Calculated properties

reaction Ta(Cp)* → Ta* + (Cp)* on Si-terminated TaSi2(10-12) by rev-vdW-DF2 (remark: the saddle has no imaginary mode on a rigid slab; DFT didn't follow the whole path) -> tantalum-carbon distance in the activated complex (bond being broken) 2.45 Å, Bader charge on the adsorbate in the transition state (net) 0.41 e, ZPE correction to the forward barrier -0.06 eV
reaction Ta(CH3NCH2)(N(CH3)2)* → Ta(N(CH3)2)* + CH3NCH2* on Al-terminated Al3Ta(110) by rev-vdW-DF2 (remark: a much lower path may exist) -> tantalum-carbon distance in the activated complex (bond being broken) 3.38 Å, ν<sub>imag</sub> of the transition state (magnitude, slab frozen) 75 cm⁻¹, Bader charge on the adsorbate in the transition state (net) -1.87 e, ZPE correction to the forward barrier -0.07 eV